Al(111) on YOF(0001) (rhombohedral oxyfluoride structure) was studied in r2SCAN+rVV10 (remark: this method failed a lab check: a work of adhesion's change between two substrates), where its work of separation (WoS) equals 0.300 J/m^2, its work of adhesion (lesser of the work of separation and twice the metal surface energy) equals 0.299 J/m^2 and its Young's contact angle equals 135 °.